{"formula": "lithium solute at the Σ5 (310)[001] coincidence-site-lattice symmetric tilt boundary in bcc molybdenum", "case": "one solute atom per 0.78 nm²", "xc": "DFT-PBEsol", "remark": "only its sign in r2SCAN was checked against measurements", "Rice-Wang embrittlement energy per solute atom, signed negative for embrittlers and positive for cohesion enhancers, solute at its lowest-energy site on either fracture surface [eV]": -1.94}